DFT results

Q: What does DFT-PBE give for AsCdPd5 (P4/mmm, No. 123) (-2.25% uniaxial strain parallel to [001])?
A: The DOS near EF (about ±0.2 eV) is 0.366 states/eV per atom, the E_strained − E_unstrained is 2.941 meV atom⁻¹ and the uniaxial stress σ (positive in tension) is -2.672 GPa.

Task: estimate the DFT (r2SCAN) result for Ge3N8Sn3 (P-6, No. 174).
Answer: cell volume per atom 14.3 Å^3/atom

Q: What does DFT-PBEsol give for Cr3O (P-31c) (+1.2% uniaxial strain along [0001]) (remark: doubtful)?
A: The uniaxial stress σ (positive in tension) is 2.107 GPa.

Task: estimate the PET-OMAD-S (machine-learned potential) result for Au2In3Pd (Cmmm, No. 65) (-3% isotropic strain within the (100) plane) (remark: doubtful: it relaxed to a cell whose proportions differ from the given one's by over 8%).
Answer: E_strained − E_unstrained 13.68 meV atom⁻¹ and avg. in-plane stress (+ = tension) -3.833 GPa